{"formula": "Pca2_1 Hf0.5Zr0.5O2 (101) slab in vacuum (6 cation layers)", "case": "polar axis: c, ordering: alternate Hf and Zr planes, cell area: 37 Å², adsorbed per face: 3 H2O/cell, positive-to-negative face transfer: 1 H⁺/cell", "xc": "r2SCAN+rVV10", "remark": "not checked against measurements", "surface stress σs parallel to the 5.04 Å side of the cell (+ tensile, − compressive) [N/m]": -0.13, "surface stress ⊥ 5.04 Å cell edge (+ tensile, − compressive) [N/m]": 0.20, "magnitude of the shear component of the surface stress along the 5.04 Å axis [N/m]": 0.68}
{"formula": "antipolar Pbca HfO2 (100) slab in vacuum (6 cation layers)", "case": "indexed in a 10.0 × 5.2 × 5.0 Å basis, double-sided H2O adsorption, 3 per side per 26 Å² cell", "xc": "r2SCAN+rVV10", "remark": "not checked against measurements", "surface stress σs parallel to the 5.04 Å side of the cell (+ tensile, − compressive) [N/m]": -1.31, "surface stress ⊥ 5.04 Å cell edge (+ tensile, − compressive) [N/m]": -1.84, "magnitude of the shear component of the surface stress along the 5.04 Å axis [N/m]": 0.07}